Simulation summary

Crystal; Space group; System; Method; Remark; Result
zinc-blende GaP; F-43m; Si migration by the vacancy mechanism, path: the lowest for long-range travel, on Ga's site, paired with a vacancy of Ga, charge -2; DFT (r2SCAN); not checked against measurements; "activation energy for migration 2.54 eV; migration volume (positive if pressure raises the barrier) -2.0 Å³; lowest slope of migration energy vs. tensile biaxial strain in the (001) plane among hop orientations -47 meV/%; maximum ∂Em/∂ε_biax over orientations, (001) plane, tensile strain positive 131 meV/%; (∂Em/∂ε)_min over orientations, uniaxial stress along [110], tension positive -27 meV/%; (∂Em/∂ε)_max over orientations, uniaxial stress along [110], tension positive 73 meV/%"
diffusion of the Rh self-interstitial along the coincidence interface of RhAl(110) with O-terminated α-quartz SiO2(0001); -; 10:6 supercell match, relative rotation 0°, with the strain (0.9% and -1.1%) applied to SiO2; RPBE; "the same calculation in r2SCAN missed its lab check; an idealized interface; metastable, as the host can rebuild around the defect"; migration energy barrier in the [001] direction 3.13 eV
Mo2C; #60; Ru_{i} migration, axes a < c < b; RPBE on r²SCAN geometries; "not checked against measurements; a lower, disordered structure isn't counted"; "diffusion barrier along [001] 0.67 eV; barrier to long-range 3D migration 1.35 eV; highest saddle-point energy along the Ru diffusion path relative to bulk Ru 5.95 eV"
Ru vacancy on the Al-terminated (111) surface of CsCl-type RuAl; -; without reconstruction, thermodynamically most stable termination; RPBE; "the same calculation in r2SCAN missed its lab check on pure metals' adatoms; this ideal face wouldn't be stable in equilibrium; uses lower magnetic states in which it wasn't relaxed"; hopping barrier 1.91 eV
Al3Sc; #221; vacancy-mediated Ir diffusion, substitutional on the Al site, paired with V_Al; DFT (r2SCAN); "not checked against measurements; activation energies built on it missed their lab check"; "barrier to long-range 3D migration 1.91 eV; maximum saddle-point energy of the dopant-moving jumps, with the lowest dopant–vacancy pair as zero 1.91 eV"
W; -; vacancy-assisted diffusion of substitutional Zn on W sites, path: the lowest for long-range travel; DFT (PBEsol); -; activation energy for migration 1.88 eV
hcp Co; P63/mmc; Cu migration by the vacancy mechanism, path: the lowest for long-range travel, on Co's site, paired with a vacancy of Co; DFT (PBEsol); -; activation energy for migration 1.02 eV
diffusion of the Si vacancy in bulk CoSi2; -; -; RPBE; the same calculation in r2SCAN missed its lab check; diffusion barrier 1.64 eV
the Cu adatom on Al-terminated C2/m CuAl(11-1); -; top atoms shifted to the lowest form found in the cut's own cell, cell with β = 125°; RPBE; "the same calculation in r2SCAN missed its lab check on pure metals' adatoms; another, rearranged cut of this plane is lower; this form of the face wouldn't be stable in equilibrium"; "activation energy for migration along [1-10] 0.85 eV; activation energy for diffusion along [1-10] (formation + migration), stoichiometric crystal at 300 °C 1.13 eV; migration energy perpendicular to [1-10] 0.88 eV; Q⊥ (E_f + Em) for diffusion perpendicular to [1-10], stoichiometric crystal at 300 °C 1.16 eV"
Al2Sc; #227; vacant Al site (Va_{Al}); DFT (PBEsol); the same calculation in r2SCAN missed its lab check on diffusion in compounds; "activation energy for migration 0.47 eV; Q (formation plus migration), stoichiometric crystal at 300 °C 1.98 eV"
LuSi; Cmcm; interstitial Lu; RPBE; "the same calculation in r2SCAN missed its lab check on diffusion in compounds; its lowest form is Lu on Si's site plus Si interstitial"; "migration barrier along the a axis 1.22 eV; sum of defect formation energy and migration barrier along a, stoichiometric crystal at 300 °C 7.37 eV; migration barrier along the a axis relative to the lowest metastable state on the path 0.66 eV; migration barrier along b 1.86 eV; Qb (formation plus migration), stoichiometric composition at 300 °C 8.01 eV; diffusion barrier along [010] with the lowest metastable state along the pathway as the energy zero 1.30 eV"
zinc-blende InP; F-43m; Ge migration by the vacancy mechanism, path: the lowest for long-range travel, on In's site, paired with a vacancy of In, charge -2; DFT (r2SCAN); -; activation energy for migration 2.58 eV